At the DFT (PBEsol) level, Ti3SnO (Pm-3m) shows a formation energy from the elements of -1.28 eV/atom. According to DFT-LDA, monoclinic Br2HgPb2S2 (#12) (remark: doubtful: it relaxed to a cell whose proportions differ from the given one's by over 8%) has a Debye temperature from elastic constants of 148.8 K. According to DFT-LDA, monoclinic KHF2 (potassium hydrogen fluoride) (#12) (cell parameters taken from TlHF2) has a Debye temperature from elastic constants of 282.1 K. According to r2SCAN meta-GGA, Na2Li2TiS2O2 (C2/m) (at 16 GPa) has a computed band gap of 0.21 eV. According to HSE06 hybrid DFT, trigonal S2Se2SnW (#164) has a computed band gap of 0.00 eV. According to SevenNet-0 (machine-learned potential), hexagonal LaPd4Zn (#187) has a lowest zone-center optical phonon frequency (negative if imaginary) of -41.30 1/cm. At the r2SCAN+D3(BJ) level, C5H3Cl2HgI2Bi (C2/c) shows a V/N of 22.0 Å^3/atom. According to PET-OMat-S (machine-learned potential), Hg5Mg2Te7 (R-3m) has a V/N of 28.6 Å^3/atom. At the DFT (PBEsol) level, monoclinic In4S4Si (#9) (uniaxial strain ε = +2% along [010]) shows a V/N of 24.5 Å^3/atom. At the r2SCAN+rVV10 level, MoSeTe (Cm) (-1.5% biaxial strain in the (100) plane) (remark: doubtful) shows a hole effective mass (harmonic mean over directions) of 0.980 mₑ. At the MACE-MPA-0 (machine-learned potential) level, monoclinic Cd3SSe5Zn3 (#8) shows a V/N of 26.2 Å^3/atom. At the GW (G0W0@HSE06) level, monoclinic Hf2O8TiZr (#12) ((001) biaxial strain, ε = +1.5%) shows a computed direct gap Eg,dir of 4.604 eV. At the optB88-vdW level, Ir2CoPdSi2 (P3m1) (-1% biaxial strain in the (0001) plane) shows a density of states within about 0.4 eV of the Fermi energy of 0.658 states/eV per atom, a spin polarization near the Fermi level of -25.21 % and a largest local spin magnetic moment μ_spin of 1.056 μB. At the r2SCAN+D3(BJ) level, monoclinic HfSe8TaZr2 (#10) (uniaxially strained by +2.4% along [100], zero transverse strain) shows an average nearest-neighbor distance of 2.649 Å, a d_min(Se–first shell) of 2.622 Å and a first-shell Se bond distance (max.) of 2.728 Å. At the rVV10 level, monoclinic O4S (#15) (remark: doubtful) shows a lattice parameter b of 4.281 Å and a lattice constant c of 8.828 Å. According to rev-vdW-DF2, trigonal GeIn4STe6 (#164) has a V/N of 29.3 Å^3/atom. At the DFT (PBEsol) level, monoclinic As2MgO8Sn (#12) (cell parameters taken from MgSnP2O8) (remark: doubtful) shows a hole effective mass (harmonic mean over directions) of 1.650 mₑ. According to HSE06 hybrid DFT, Cu3Au-type Pt3Sn has a density of states within about 0.2 eV of the Fermi energy of 0.184 states/eV per atom and a mean carrier speed at the Fermi energy of 5.009 10⁵ m/s. At the DFT (PBEsol) level, hexagonal N2Sc3Y (#194) shows a V/N of 16.4 Å^3/atom. At the r2SCAN0 level, tetragonal F8GdLi2Yb (#82) (remark: 4f levels left out) shows a computed band gap of 11.37 eV. According to DFT-LDA, tetragonal CSe2 (carbon diselenide) (#136) (pressure: 4 GPa) has an effective mass of electrons of 0.60 mₑ. According to r2SCAN meta-GGA, orthorhombic Co2Fe4Ni3Pd (#38) has a net spin moment of 1.75 μB/atom. At the r2SCAN+rVV10 level, trigonal Ge2SbScTe5 (#156) ((0001) biaxial strain, ε = -1%) shows an elastic strain energy of 1.752 meV/atom and an average in-plane normal stress (+ tensile, − compressive) of -0.940 GPa. At the SCAN+rVV10 level, C8H9NOS (P-1) (at 1.5 GPa) shows a hole effective mass (harmonic mean over directions) of 2.389 mₑ.